First-principles data

Task: estimate the GFN1-xTB (tight binding) result for 4H-SiC in P63mc (started as P63mc).
Answer: ΔE relative to P3m1 9.04 meV atom⁻¹